Computed values

GaSb (F-43m) with a substitutional germanium concentration of 1.1×10²¹ cm⁻³ (6.25% of the gallium sublattice), non-SOC calculation, ordered array of charge-neutral dopants, undoped r2SCAN+rVV10 cell parameters
functional: DFT (r2SCAN)
remark: the same calculation in HSE06 missed its lab check
computed change in the band gap (undoped host with as many electrons in jellium): 0.000 eV

a-InGaZnO (In:Ga:Zn = 1:4:1), O atom (bonded to 1 In, 1 Ga and 1 Zn; 2.99 Å from the defect) at interstitial H (charge +1; as a hydroxyl; nearest metals Ga at 2.4 Å, Zn at 2.5 Å, Ga at 3.1 Å, Ga at 3.2 Å and Ga at 3.3 Å)
functional: DFT (r2SCAN)
remark: not checked against measurements; a learned potential made the glass; includes a lasting rearrangement of the glass; without the cell's charged background, about 0.2 eV higher per unit of positive charge; with the core hole its sign may differ
initial-state O 1s binding-energy shift (relative to its element's mean in the defect-free film): -0.06 eV
initial-state O 1s binding-energy shift (relative to the same atom without the defect): -0.21 eV

a-Ga₂O₃, O atom (bonded to 3 Ga; 2.70 Å from the defect) (the higher in coupling of 2 such) at interstitial H (charge -1; as H on metal; nearest metals Ga at 1.6 Å, Ga at 2.0 Å, Ga at 2.7 Å, Ga at 2.9 Å and Ga at 2.9 Å)
functional: LAK on r2SCAN geometries
remark: such values missed their lab check; a learned potential made the glass; usually not the lowest form at this charge
quadrupole coupling C_Q of ¹⁷O: 5.21 MHz

anatase TiO2 (I41/amd), N on O's site, net spin 2 μB at charge +3 and 1 μB at charge +2, in a metastable form at charge +3
functional: DFT (r2SCAN)
remark: one charge is never the lowest (negative U); a lower electronic state was found; this method missed its lab check
transition level above valence band (+3/+2): 0.56 eV
transition level below conduction band (+3/+2): 1.97 eV

reaction Ir(C2H4)2(Cp)* → Ir(C2H4)2* + (Cp)* on Si-terminated IrSi(011) (axes b < a < c)
functional: RPBE//rev-vdW-DF2
remark: the barrier may be far too high, as the path may not begin at the reactant's lowest pose; DFT didn't follow the whole path; the reactant is unbound in this method, so this means little
activation barrier from the adsorbed reactant: 0.49 eV

a-InGaZnO (In:Ga:Zn = 4:2:3), H atom (neighbours In at 2.08 Å (which has 4 O), In at 2.13 Å (5 O), In at 2.15 Å (5 O); nearest O at 2.58 and 2.73 Å) at an O vacancy holding one H (charge 0; as H on metal; the missing O was bonded to 3 In; nearest metals In at 2.0 Å, In at 2.0 Å, In at 2.3 Å, Zn at 2.8 Å and Zn at 3.0 Å)
functional: HSE06 on r2SCAN geometries
remark: a learned potential made the glass; it may ionize in a larger cell; this form is never the stable one in HSE06
net s spin on the atom (in its PAW sphere): 0.034 electrons

tetragonal Mo₅Si₃ (No. 140), W₅Si₃ structure, under uniaxial tensile stress along [110]
functional: DFT (r2SCAN)
Young's modulus (at small strain): 383 GPa

bilayer of WSiGeN4 (N-Ge-N-W-N-Si-N from the bottom) on WSiGeN4 (N-Si-N-W-N-Ge-N from the bottom) with its upper layer shifted 7/12 of the cell's long diagonal from AbBcBbA AcCbCcA stacking, sites lettered from the bottom, anions in capitals, AbBcBbA BaAcAaB is at 1/3
functional: r2SCAN+rVV10
remark: not checked against measurements
energy relative to AbBcBbA BaAcAaB stacking: 40.43 meV per unit cell
interlayer spacing between the facing atomic planes: 2.959 Å

4H-SiC (No. 186), mercury dopant on a silicon site, 4H polytype, charge +1, spin 3/2, on the hexagonal site of Si, about C3v symmetry, nucleus: C with 4 Si at 1.88 to 1.89 Å, 2.87 Å from the atom with the most spin, mean of 6 alike
functional: PBEsol on HSE06 geometries
isotropic ¹³C hyperfine coupling a: 2.96 MHz
axial ¹³C hyperfine coupling b (A∥ = a + 2b): 2.11 MHz
net spin on the atom (in its Voronoi cell): 0.061 electrons

α-cristobalite SiO2(101) with 4.9 single silanols per nm², reaction O-Zr(NMe2)(OH)2* + H2O → O-Zr(OH)3* + HNMe2 (co-reactant's ligand exchange; following O-H* + Zr(NMe2)4 → O-Zr(NMe2)3* + HNMe2 and then O-Zr(NMe2)3* + H2O → O-Zr(NMe2)2(OH)* + HNMe2 and then O-Zr(NMe2)2(OH)* + H2O → O-Zr(NMe2)(OH)2* + HNMe2; the grafted Zr is bonded to one O and one OH of the surface), 1.63 nm² cell
functional: transition-state theory on HSE06-D3(BJ)//r2SCAN+rVV10
remark: r2SCAN+rVV10 missed its lab check on barriers
log10 of the rate constant of crossing the barrier in s⁻¹ (from the adsorbed state, 100 °C): 8.9
log10 of the rate constant of crossing the barrier in s⁻¹ (from the adsorbed state, 200 °C): 9.9
log10 of the rate constant of crossing the barrier in s⁻¹ (from the adsorbed state, 300 °C): 10.6
log10 of the rate constant of crossing the barrier in s⁻¹ (from the adsorbed state, 400 °C): 11.0

diamond cubic Si, gold at a substitutional site complexed with interstitial chromium, charge +1, spin 1, about C3v symmetry, nucleus: Si with 4 Si at 2.34 to 2.41 Å and 1 Cr at 2.50 Å, 2.5 Å from the atom with the most spin, mean of 3 alike
functional: r2SCAN on HSE06 geometries
remark: may be spin-contaminated; the isotropic part lacks core polarization
isotropic ²⁹Si hyperfine coupling a: 22.3 MHz
axial ²⁹Si hyperfine coupling b (A∥ = a + 2b): 2.45 MHz

zinc-blende GaAs, technetium dopant on a gallium site, N↑ − N↓ equivalent to 1 μB at q = +1 and 0 μB at q = 0
functional: HISS
mass-weighted displacement ΔQ between the charge states (+1/0): 1.09 amu^½ Å
largest displacement of an atom between the charge states (+1/0): 0.04 Å